First-principles data

LAK on r2SCAN geometries predicts that an In atom (with a share of the trapped electrons; neighbours O at 2.10, 2.11, 2.17 and 2.18 Å; nearest metal In at 2.86 Å; 2.38 Å from the defect) at an O vacancy holding one H (charge -1; as H on metal; the missing O was bonded to 2 In and 1 Ga; nearest metals In at 1.8 Å, Ga at 2.1 Å, In at 2.4 Å, In at 3.5 Å and Ga at 3.5 Å) in InGaZnO4 (amorphous, quench rate = 270 K/ps) (remark: such values missed their lab check, which had only other elements; a learned potential made the glass; it may ionize in a larger cell; metals trap two of the electrons, and in HSE06 such forms are almost never as stable as charge +1) has a quadrupole coupling C_Q of ¹¹⁵In of 180 MHz and a field-gradient asymmetry η of 0.39.